First-principles data

Compound  Space group  Functional  Frequency of the lowest Γ-point optical mode (negative values denote imaginary frequencies) [cm^-1]
FeNbHf  Imma, orthorhombic  PBEsol  54.70